r2SCAN on HSE06 geometries predicts that Ga on Al's site next to Ga on Al's site in alpha-Al2O3 (space group R-3c) (charge +1, spin 1/2, about C1 symmetry, nucleus: O with 3 Al at 1.85 to 2.01 Å and 1 Ga at 1.89 Å, 2.89 Å from the atom with the most spin) has an electric quadrupole interaction constant eQV_zz/h of O-17 of -2.97 MHz and an atomic spin population (Voronoi partitioning) of 0.026 electrons.
r2SCAN on HSE06 geometries gives a Ca–vacancy defect pair (Ca_Hf–V_O) in baddeleyite-type HfO2 (charge -1, spin 1/2, on the O site with 3 Hf at a mean 2.08 Å, about C1 symmetry, nucleus: O with 4 Hf at 2.08 to 2.25 Å, 4.92 Å from the atom with the most spin) (remark: the sign means little, as η is near 1) an electric quadrupole interaction constant eQV_zz/h of O-17 of -0.73 MHz.